carbon (C) in Fd-3m, cubic, Hg_{C} center, charge 0, spin 1, about C2v symmetry, nucleus: C with 4 C at 1.53 to 1.58 Å, 3.8 Å from the atom with the most spin, mean of 2 alike by DD-PBE0 on HSE06 geometries → ¹³C Fermi contact term a 6.11 MHz, ¹³C anisotropic hyperfine parameter b (A∥ = a + 2b) 0.57 MHz, net spin within the atom's Voronoi cell 0.010 electrons
4H-silicon carbide in P6_3mc, hexagonal, Mg_{Si}–C_{Si} complex, 4H polytype, charge -1, spin 1/2, on the quasi-cubic site of Si and the quasi-cubic site of Si, about C1 symmetry, nucleus: C with 4 Si at 1.88 to 1.90 Å, 2.91 Å from the atom with the most spin by r2SCAN on HSE06 geometries (remark: in a test radical the isotropic part was over 25% off the all-electron value) → ¹³C Fermi contact term a 14.5 MHz, ¹³C anisotropic hyperfine parameter b (A∥ = a + 2b) 4.95 MHz